At the rev-vdW-DF2 level, CH3O on Cp-precovered Ru(0001) (1.9 Cp/nm²) (1.59 nm² cell) (remark: this method missed its lab check on clean surfaces; the clean surface's cell may differ in width) shows an adsorption energy relative to that on the clean surface (positive = destabilized) of 0.13 eV.

At the rev-vdW-DF2 level, CH2CH2OH adsorbed on Mo(110) in the presence of 1.7 preadsorbed ethylbenzene molecules per nm² (1.75 nm² cell, PhEt: ethylbenzene) (remark: this method missed its lab check on clean surfaces; the search may have missed a lower arrangement of the layer; the clean surface was searched harder than the layer; the clean surface's cell may differ in width) shows an adsorption energy relative to that on the clean surface (positive = destabilized) of 0.27 eV.

At the optB88-vdW//rev-vdW-DF2 level, Rh(acac)(CO)2 adsorbed on Rh(211) precovered with 7.3 CO per nm² (1.78 nm² cell, acac: acetylacetonate) (remark: the same calculation in rev-vdW-DF2 missed its lab check on clean surfaces; an adsorbed state may be short-lived; it binds differently on the clean surface) shows an adsorption energy relative to that on the clean surface (positive = destabilized) of 1.68 eV.

According to RPBE//rev-vdW-DF2, CH2CH2OH adsorbed on the MeCp-precovered Ir(111) surface (1.9 MeCp/nm²) (1.61 nm² cell) (remark: the same calculation in rev-vdW-DF2 missed its lab check on clean surfaces; the clean surface's cell may differ in width) has an adsorption energy relative to that on the clean surface (positive = destabilized) of 0.38 eV.